{"formula": "LaPd4S2", "sg": "No. 136", "xc": "DFT (r2SCAN)", "⟨V_Bader⟩(La) [Å3]": 20.6, "⟨V_Bader⟩(Pd) [Å3]": 16.2, "⟨V_Bader⟩(S) [Å3]": 17.1}
{"formula": "Ni2BeSi2", "sg": "No. 164", "xc": "DFT (r2SCAN)", "⟨V_Bader⟩(Ni) [Å3]": 14.2, "⟨V_Bader⟩(Be) [Å3]": 2.2, "⟨V_Bader⟩(Si) [Å3]": 12.7}
{"formula": "La3Pd4Ga2", "sg": "No. 12", "xc": "DFT (r2SCAN)", "⟨V_Bader⟩(La) [Å3]": 23.1, "⟨V_Bader⟩(Pd) [Å3]": 22.8, "⟨V_Bader⟩(Ga) [Å3]": 19.7}
{"formula": "Rh3Pt3Zn2", "sg": "Pmmm", "xc": "DFT (r2SCAN)", "⟨V_Bader⟩(Rh) [Å3]": 14.6, "⟨V_Bader⟩(Pt) [Å3]": 16.7, "⟨V_Bader⟩(Zn) [Å3]": 9.9}
{"formula": "Tl2SnAs2O6", "sg": "No. 164", "xc": "r²SCAN+rVV10", "⟨V_Bader⟩(Tl) [Å3]": 28.7, "⟨V_Bader⟩(Sn) [Å3]": 9.9, "⟨V_Bader⟩(As) [Å3]": 12.8, "⟨V_Bader⟩(O) [Å3]": 14.4}
{"formula": "Sc3AgAu", "sg": "No. 63", "xc": "DFT (r2SCAN)", "⟨V_Bader⟩(Sc) [Å3]": 14.2, "⟨V_Bader⟩(Ag) [Å3]": 27.1, "⟨V_Bader⟩(Au) [Å3]": 31.6}
{"formula": "Sc2Ti4Ga3N3", "sg": "C2/c", "xc": "DFT (r2SCAN)", "⟨V_Bader⟩(Sc) [Å3]": 10.8, "⟨V_Bader⟩(Ti) [Å3]": 9.8, "⟨V_Bader⟩(Ga) [Å3]": 22.3, "⟨V_Bader⟩(N) [Å3]": 12.2}
{"formula": "K2Ca6Si4O15", "sg": "No. 13", "xc": "DFT (r2SCAN)", "⟨V_Bader⟩(K) [Å3]": 17.1, "⟨V_Bader⟩(Ca) [Å3]": 11.8, "⟨V_Bader⟩(Si) [Å3]": 2.8, "⟨V_Bader⟩(O) [Å3]": 15.7}
{"formula": "Sr3Mg2Au4Ga2", "sg": "No. 164", "xc": "DFT (r2SCAN)", "⟨V_Bader⟩(Sr) [Å3]": 19.7, "⟨V_Bader⟩(Mg) [Å3]": 8.7, "⟨V_Bader⟩(Au) [Å3]": 39.9, "⟨V_Bader⟩(Ga) [Å3]": 22.7}
{"formula": "C15H15NO5", "sg": "No. 2", "xc": "r²SCAN+rVV10", "⟨V_Bader⟩(C) [Å3]": 9.0, "⟨V_Bader⟩(H) [Å3]": 6.1, "⟨V_Bader⟩(O) [Å3]": 16.6, "⟨V_Bader⟩(N) [Å3]": 10.6}
{"formula": "Ti12PtAl3", "sg": "No. 123", "xc": "DFT (r2SCAN)", "⟨V_Bader⟩(Ti) [Å3]": 14.0, "⟨V_Bader⟩(Pt) [Å3]": 28.3, "⟨V_Bader⟩(Al) [Å3]": 22.2}
{"formula": "Na2ReN3", "sg": "No. 36", "xc": "DFT (r2SCAN)", "⟨V_Bader⟩(Na) [Å3]": 9.4, "⟨V_Bader⟩(Re) [Å3]": 13.7, "⟨V_Bader⟩(N) [Å3]": 21.1}
{"formula": "Ca2YNbO6", "sg": "No. 12", "xc": "DFT (r2SCAN)", "⟨V_Bader⟩(Ca) [Å3]": 12.4, "⟨V_Bader⟩(Y) [Å3]": 12.1, "⟨V_Bader⟩(Nb) [Å3]": 8.8, "⟨V_Bader⟩(O) [Å3]": 14.5}
{"formula": "AgB3O5", "sg": "No. 33", "xc": "DFT (r2SCAN)", "⟨V_Bader⟩(Ag) [Å3]": 17.8, "⟨V_Bader⟩(B) [Å3]": 1.3, "⟨V_Bader⟩(O) [Å3]": 12.4}
{"formula": "KH2PO2", "sg": "C2/c", "xc": "DFT (r2SCAN)", "⟨V_Bader⟩(K) [Å3]": 19.8, "⟨V_Bader⟩(H) [Å3]": 10.6, "⟨V_Bader⟩(P) [Å3]": 4.9, "⟨V_Bader⟩(O) [Å3]": 19.3}
{"formula": "KAg5F6", "sg": "No. 12", "xc": "DFT (r2SCAN)", "⟨V_Bader⟩(K) [Å3]": 16.8, "⟨V_Bader⟩(Ag) [Å3]": 18.2, "⟨V_Bader⟩(F) [Å3]": 12.6}